First-principles data

1. Y₄Pt₃ [R3̄, #148]: r²SCAN compression modulus 92 GPa
2. MoBe₁₆Sn₇Ge₈As₃₂ [P4̄, #81]: r²SCAN compression modulus 73 GPa
3. HfZrC2 [R-3m]: r²SCAN compression modulus 238 GPa
4. ordered Hg₀.₇₅Cd₀.₂₅Te [P4̄3m, #215]: r2SCAN+rVV10 compression modulus 43 GPa
5. Ga₇OsTa₈F₄₈ [P1, #1]: r²SCAN compression modulus 10 GPa
6. MnGa₄O₈ [C2/m, #12]: r²SCAN compression modulus 169 GPa
7. 6H-CaAlSi [P6₃/mmc, #194]: r²SCAN compression modulus 60 GPa
8. LaGaTe₂ [P2₁/m, #11]: r²SCAN compression modulus 47 GPa
9. PdSc₈In₇F₄₈ [P1̄, #2]: r²SCAN compression modulus 14 GPa
10. YPd [Cmcm]: r²SCAN compression modulus 89 GPa
11. W₂BeB [Amm2, #38]: r²SCAN compression modulus 313 GPa
12. V₃GaN [Cmcm, #63]: GGA-PBEsol compression modulus 204 GPa
13. Y₄N₃S [R3̄m, #166]: r²SCAN compression modulus 142 GPa
14. Ga₇SbSi₈O₂₈ [P1, #1]: r²SCAN compression modulus 118 GPa
15. TiGeSb [P4/nmm]: r²SCAN compression modulus 107 GPa
16. τ1-Fe₃Al₃Si₂: r²SCAN compression modulus 149 GPa